DFT results

[optB88-vdW//rev-vdW-DF2] elementary step H2* → 2H* on Mo(321) with an I precoverage of 6.3 × 10¹⁴ atoms/cm², 1.11 nm² of surface per periodic cell (remark: the same calculation in rev-vdW-DF2 missed its lab check on clean surfaces' barriers; getting through the layer probably has a higher barrier; the saddle is mainly another motion than the bond's breaking): activation energy of the reverse reaction from the separately adsorbed products = 1.18 eV, transition-state energy referenced to the vapor-phase reactant = 0.07 eV
[RPBE//rev-vdW-DF2] elementary step HCHO* → CH2* + O* on C2H5-covered Ru(0001) with 5.9 preadsorbed C2H5 per nm², 1.02 nm² of surface per periodic cell (remark: the layer rearranges into a higher form than its reference, and a lower one may exist): activation energy of the reverse reaction from the separately adsorbed products = 1.95 eV